the 8-formula-unit SrZrO3 perovskite supercell with 6 Hf substituted for Zr (one quasirandom cell at its zero-stress lattice parameters, P21/m space group, pseudocubic axes ordered a ≤ b ≤ c) was studied in PBEsol on r2SCAN+rVV10 geometries (remark: not checked against measurements), where its mean Born effective charge of Sr along a equals 2.47 e, its mean Born effective charge of Sr along b equals 2.53 e, its mean Born effective charge of Sr along c equals 2.52 e, its mean Born effective charge of Hf along a equals 5.72 e, its mean Born effective charge of Hf along b equals 5.78 e and its mean Born effective charge of Hf along c equals 5.75 e.